{"formula": "In(CH₃)₂I + HI → In(CH₃)I₂ + CH₄ TS (protolysis, gas phase)", "case": "on the S = 0 spin surface", "xc": "ωB97X-D3(BJ)", "distance between the In and C atoms of the bond being broken [Å]": 2.26, "In-C Mayer bond order (breaking bond)": 0.76, "distance between the H and I atoms of the bond being broken [Å]": 1.79, "H-I Mayer bond order (breaking bond)": 0.63, "bond-forming In···I distance [Å]": 2.96, "Mayer bond order between the bond-forming In and I atoms": 0.43}